Simulation summary

Calculations on the silicon interstitial in anosovite-type Ta₃N₅ with DD-RSH-CAM + a hydrogenic model with r2SCAN's band mass (remark: a lower state may be missing; this method missed its lab check) yield a trap level Et − Ev (1+/0) of 2.30 eV and a trap depth Ec − Et (1+/0) of 0.00 eV.